DFT results

r2SCAN+U gives Mo3O5 in P2_1/c a site magnetic moment (max.) of 1.64 Bohr magnetons and an energy advantage of parallel spin alignment over the best alternative arrangement of -134 meV per magnetic atom.